Simulation summary

Within r2SCAN+rVV10, Sc2BiSe (#166) is found to have a rigidity modulus of 46 GPa and an elastic modulus of 115 GPa.